- rhombohedral tantalum niobium selenide Ta₂NbSe₃ (R32): HSE calculated VBM–CBM gap 0.00 eV
- InAlAs2 (P3m1), Mg substituting for Al, 1 in 9: MS2 (remark: doubtful: it includes the strain energy of another functional's geometry) energy of substitution 0.47 eV
- monoclinic Ga₈PAs₇ (P2), cadmium dopant on a gallium site (CdGa) (site 3 of 4), 1 of 16 replaced: r²SCAN (remark: doubtful) energy of substitution 1.23 eV
- scandium aluminum oxide ScAlO₃, (010) film, ca. 8 Å thick, in the ordered crystal's own setting, outermost Sc sites occupied by In: HISS+SOC VBM depth below vacuum 7.09 eV
- triclinic Rb₄CuSi₂O₇ (P1̄), sulfur dopant on an oxygen site (SO) (site 3 of 4), 1 of 14 replaced: HSE energy of substitution 2.36 eV
- antiperovskite Ba3SnO (Pm-3m), Br substituting for O, 1 in 8: GAM (remark: doubtful) net μ_spin per cell 0.023 μB, highest spin magnetic moment among all atomic sites 0.000 μB
- rhombohedral Mg₂Pb₃S₄Se(112̄0) slab (R3̄m), slab thickness = 6.0 Å: LAK CBM depth below vacuum 4.24 eV
- tetragonal Ti₂FeIr intermetallic (P4/mmm): GGA-PBEsol elastic constant C12 133.1 GPa, elastic constant C13 171.2 GPa, elastic constant C33 313.1 GPa, elastic constant C44 79.57 GPa, highest spin magnetic moment among all atomic sites 0.930 μB, Poisson's ratio ν_H in the Hill approximation 0.328
- Hf3SSe2Te3 (R3): GGA-PBEsol near-Fermi-level density of states (DOS, window half-width ≈ 0.2 eV) 0.189 states/eV per atom
- orthorhombic Ge₄Se₃Te (Pmn2₁), chlorine dopant on a tellurium site (ClTe), 1 of 4 replaced: GGA-PBEsol calculated maximum gap around the Fermi energy 0.291 eV, calculated energy of the lowest unoccupied state relative to the highest occupied state 0.000 eV
- orthorhombic Zn₇SSe₆ (Imm2), neutral vacant zinc site (VZn) (site 4 of 4), 28-atom supercell, elemental reference states: r²SCAN formation energy E_f 3.70 eV
- trigonal sodium oxide Na₂O (P3̄m1): B3PW91 calculated VBM–CBM gap 2.03 eV
- Zr4NbPd3 (P4/mmm), (110) surface, 12.0 Å film: HSEsol (remark: doubtful: it includes the strain energy of another functional's geometry) surface energy γ 1.81 J m-2
- La8PtPd5 (I-4), Au substituting for Pd (site 1 of 2), 1 in 10: r²SCAN energy of substitution 0.01 eV
- trigonal RbFeS₂O₈ (P3̄): GGA-PBEsol (remark: not the ground state) highest spin magnetic moment among all atomic sites 3.950 μB
- trigonal tin niobium molybdenum sulfide SnNb₂MoS₈ (P3m1): MGGAC (remark: doubtful: a missing or small moment may come from starting with too little spin, or none) near-Fermi-level density of states (DOS, window half-width ≈ 0.4 eV) 0.388 states/eV per atom, highest spin magnetic moment among all atomic sites 0.004 μB